First-principles data

1. ordered W0.5Mo0.5N (P-3m1, no. 164), +1% strain along [0001], no Poisson relaxation: rSCAN N(E) within ~0.2 eV of E_F 0.432 states/eV per atom, mean Fermi velocity ⟨v_F⟩ 7.494 10⁵ m/s